Calculated properties

gaseous WO(NH2)2, name: diamidooxotungsten; ωB97M-V//ωB97X-D3(BJ); ΔE_relax (cation, neutral geometry → cation geometry): -0.08 eV